{"compound": "MgLuAlO4", "space_group": "Imma", "system": "+2% uniaxial strain along [010]", "method": "r²SCAN", "longest Al bond length in the first coordination shell [Å]": 2.015, "average transverse strain [%]": -0.520}
{"compound": "HfV2Si6", "space_group": "C222", "method": "r²SCAN", "heat of formation [eV per atom]": -0.41}